{"compound": "CaIr2GaGe", "space_group": "P4/nmm, #129", "method": "DFT (r2SCAN)", "(ρλ)_max (worst transport axis) [×10⁻¹⁶ Ω m²]": 23.2}
{"compound": "Zr10WSb5", "space_group": "I422", "method": "DFT (r2SCAN)", "Zr 4d projected DOS at the Fermi level (states/eV per Zr atom)": 0.97, "W 5d projected DOS at the Fermi level (states/eV per W atom)": 0.87, "Sb 5s projected DOS at the Fermi level (states/eV per Sb atom)": 0.014, "Sb 5p projected DOS at the Fermi level (states/eV per Sb atom)": 0.11}